Simulation summary

Hg2SeBrCl in C2/m was studied in r2SCAN+rVV10, where its average Bader volume of Hg equals 25.6 Å^3, its average Bader volume of Se equals 29.3 Å^3, its average Bader volume of Br equals 37.0 Å^3 and its average Bader volume of Cl equals 29.2 Å^3.

Within r2SCAN+rVV10, W2TeSe3 in P-6m2 is found to have a number of 5d electrons per tungsten atom in filled states of 5.0, an occupied W 5d band center relative to the valence band maximum of -3.17 eV, a number of 5s electrons per tellurium atom in filled states of 1.8, an occupied Te 5s band center relative to the valence band maximum of -11.36 eV, a number of 5p electrons per tellurium atom in filled states of 4.1 and an occupied Te 5p band center relative to the valence band maximum of -3.34 eV.

Within DFT (r2SCAN), intermetallic Ca2LaMg5 in #139 is found to have an unscreened Drude plasma energy of 3.17 eV, an energy of the lowest-lying plasmon of 10.24 eV, a −ε′/ε″ (633 nm) of 0.56, a solar absorptance of an opaque sample of 35 %, a fraction of daylight transmitted by a 10-nm-thick film of 31 % and a width of the hyperbolic frequency range of 0.00 eV.

Within DFT (r2SCAN), intermetallic Sc6MgAl in #123 is found to have a m(Al) of -0.06 Bohr magnetons.